amorphous InGaZnO4 of low density (4.75 g/cm³), O atom (bonded to 3 In and 1 Zn at 1.93 to 2.33 Å), defect-free, quenched sample 5
functional: r²SCAN
remark: such values missed their lab check; a learned potential made the glass
quadrupole coupling C_Q of ¹⁷O: 1.27 MHz
field-gradient asymmetry η: 0.66